Simulation summary

Compound & Symmetry & Case & Method & Root-mean-square displacement of Na along one axis at 298 K by PBEsol [Å] \\
\hline
NaAuF4 & P4/mbm & element: Na & PBEsol, harmonic & 0.158 \\
NaLuO2 & R-3m & element: Na & PBEsol, harmonic & 0.108 \\